Simulation summary

compound & symmetry & system & theory & result \\
\hline
La$_{2}$O$_{5}$Se$_{2}$Zr$_{2}$ & I4/mmm & conduction-band electrons & HSE06+SOC & max. power factor/τ (T = 300 K) 7.6 ×10¹⁰ W/(m K² s); max. power factor/τ (T = 600 K) 21 ×10¹⁰ W/(m K² s); max. power factor/τ (T = 900 K) 35 ×10¹⁰ W/(m K² s) \\
CCaO$_{3}$-IIIb & - & conduction-band electrons & HSE06+SOC & max. power factor/τ (T = 300 K) 10 ×10¹⁰ W/(m K² s); max. power factor/τ (T = 600 K) 16 ×10¹⁰ W/(m K² s); max. power factor/τ (T = 900 K) 18 ×10¹⁰ W/(m K² s) \\
ordered Ba$_{0.5}$Ca$_{0.5}$O$_2$ & P-1 & conduction-band electrons & HSE06+SOC & max. power factor/τ (T = 300 K) 5.1 ×10¹⁰ W/(m K² s); max. power factor/τ (T = 600 K) 16 ×10¹⁰ W/(m K² s); max. power factor/τ (T = 900 K) 31 ×10¹⁰ W/(m K² s) \\
InLaTe$_{2}$ & Amm2 & conduction-band electrons & HSE06+SOC & maximum power factor per unit relaxation time (PF/τ) for Seebeck magnitudes ≥ 100 μV/K at 900 K 57 ×10¹⁰ W/(m K² s) \\